Computed values

We ran RPBE on an isolated Ir adatom on strained Co(0001) (in-plane ε$_{xx}$ = ε$_{yy}$ = −3%) and found that its distance to the nearest Co atom (at the easiest hop's saddle) is 2.32 Å, its height above the clean surface's outermost atom (at the easiest hop's saddle) is 1.88 Å, its Bader charge (at the easiest hop's saddle) is -0.43 e and its magnitude of its Hirshfeld spin moment (at the easiest hop's saddle) is 1.44 μB.

When Cu/Co(2 ML)/Cu(111) with the overlayer pseudomorphic, single adatom is calculated with DFT-PBEsol (remark: the added element's arrangement is assumed), the distance to the nearest Co atom (at its lowest site) is 2.36 Å, the height above the clean surface's outermost atom (at its lowest site) is 1.82 Å, the Bader charge (at its lowest site) is 0.00 e, the magnitude of its Hirshfeld spin moment (at its lowest site) is 0.09 μB and the energy in the hcp hollow less that in the fcc hollow is -0.044 eV.